DFT results

Bi5SbS3Te6 [Cm], sheet, thickness 1 layer
functional: rVV10
remark: doubtful
ionization potential: 5.32 eV

K2PdO2 [Cmc21], neutral v_{O} center (7-fold site), 30-atom host supercell, chemical potentials taken from the elemental phases
functional: HSE06 hybrid DFT
remark: doubtful: it includes the strain energy of another functional's geometry
formation energy: 3.40 eV